First-principles data

r2SCAN-L run on tetragonal Ag2CoSiTe4 (I-42m) finished: density of states N(E) averaged over approximately E_F ± 0.2 eV = 0.310 states/eV per atom, spin polarization near the Fermi level = -75.12 %, max. atomic spin moment m_s = 2.173 Bohr magnetons
N12 run on trigonal Zr3NbIn2C2 (P3m1) finished: density of states N(E) averaged over approximately E_F ± 0.2 eV = 0.353 states/eV per atom
r2SCAN run on TaWCo3Ni3 (Amm2) finished: density of states N(E) averaged over approximately E_F ± 0.2 eV = 0.505 states/eV per atom, shear modulus (VRH average) = 124.1 GPa, polycrystalline Young's modulus (Hill) = 323.7 GPa, Poisson's ratio (Voigt–Reuss–Hill average) = 0.305, v_L (polycrystal) = 5.854 km/s, transverse elastic wave velocity in the polycrystal = 3.103 km/s
HSE06 run on rhombohedral IrCu5 (R32), -1.5% biaxial strain in the (10-10) plane finished: density of states N(E) averaged over approximately E_F ± 0.2 eV = 0.290 states/eV per atom, strain energy = 4.026 meV per atom, mean in-plane stress (negative in compression) = -3.401 GPa